Calculated properties

[DFT (r2SCAN)] LuScIr2 [Fm-3m]: shear modulus = 54 GPa, E-modulus = 147 GPa
[a learned potential, on a structure that the potential relaxed and DFT didn't] C3Li4 [C2/m]: MLIP-relaxed volume (no DFT relaxation) = 9.64 A^3/atom, E_f (MLIP energy and geometry, not DFT-relaxed) = -0.106 eV atom⁻¹, ML-potential decomposition energy (negative if stable, structure relaxed by the potential and not by DFT) = 11 meV/atom
[DFT (r2SCAN)] Zn6Ge5SiAs12 [C2]: shear modulus = 45 GPa, E-modulus = 111 GPa
[DFT (r2SCAN)] NiTc9 [Amm2]: electrical resistivity of a square nanowire 8 nm wide at 300 K (r2SCAN) = 50.8 micro-ohm cm